Compound  Space group  System  expt.  Theory  Result
KInTe2  I4/mcm, #140  -  -  r2SCAN+rVV10 with independent particles and HSE06's gap, at long wavelengths  static birefringence Δn (IPA) 0.291; static refractive index in the independent-particle approximation 2.64
Pb2GaNbO6  R32, #155  spin polarization neglected  -  r2SCAN  mass per unit volume 8.86 g/cm³; cohesive energy 5.24 eV/atom
BaAg5  P6/mmm  -  -  r2SCAN  E_p,mid/E_p,max of the three principal plasma energies 0.56
Sn6SiO8  F-43m, #216  -  -  r2SCAN  effective mass of electrons 0.50 mₑ
ZnBrCl  Pna2_1, #33  -  -  r2SCAN  calculated energy band gap 4.15 eV
PbPoF6  R-3, #148  -  -  r2SCAN+rVV10  E_f -2.39 eV/atom
SrAs2O6  P-31m  -  -  r2SCAN+rVV10  cell volume per atom 12.3 A^3/atom
alpha-LiGaO2  R-3m, #166  -  LiGaO2 (orthorhombic, class 2mm, Pna21): density = 4.19 g/cm³  r2SCAN+rVV10  mass per unit volume 5.18 g/cm³; signed distance to the hull of all other phases (positive above) 18 meV per atom; cohesive energy 4.82 eV/atom